First-principles data

crystal, symmetry, system, method, remark, result
polar orthorhombic hafnium(IV) oxide, Pca21, "Mg_Hf center, net spin 0 μB at charge 0 and 1 μB at charge -1", HSE06 + one-dimensional multiphonon theory, "one charge is never the lowest (negative U); the carrier changes its orbital on the way; one vibration describes it poorly; other routes probably dominate; such values missed their lab check badly, and real capture can be far faster", direct multiphonon capture cross-section at 300 K (hole capture at charge -1) 1.3e-20 cm²; direct multiphonon capture cross-section at 450 K (hole capture at charge -1) 1.3e-18 cm²; direct multiphonon capture coefficient at 300 K (hole capture at charge -1) 8e-14 cm³/s; activation energy of the capture cross-section near 300 K (hole capture at charge -1) 0.35 eV
sinoite (disilicon dinitride oxide), -, "Sb_Si center, net spin 1 μB at charge -2 and 0 μB at charge -3, in a metastable form at charge -2", HISS + one-dimensional multiphonon theory with HSE06 coupling, "one charge is never the lowest (negative U); the same atoms are lower as another defect; the repulsion is overstated; such values missed their lab check badly, and real capture can be far faster", direct multiphonon capture cross-section at 300 K (electron capture at charge -2) 6.5e-21 cm²
4H-carborundum, -, "S_C-C_i complex, on the hexagonal site of C, net spin 1 μB at charge +1 and 0 μB at charge 0, in a metastable form at charge 0", DD-r2SCAN + one-dimensional multiphonon theory with HSE06 coupling, "from an extrapolated curve; such values missed their lab check badly, and real capture can be far faster", direct multiphonon capture cross-section at 300 K (hole capture at charge 0) 1.3e-20 cm²
tetragonal HfSiO4 (hafnium(IV) silicate), I41/amd, "Zn_Hf center, net spin 0 μB at charge 0 and 1 μB at charge -1, in a metastable form at charge -1", HISS + one-dimensional multiphonon theory with HSE06 coupling, "a lower electronic state was found; one charge is never the lowest (negative U); one vibration describes it poorly; from an extrapolated curve; such values missed their lab check badly, and real capture can be far faster", direct multiphonon capture cross-section at 300 K (electron capture at charge 0) 5.4e-16 cm²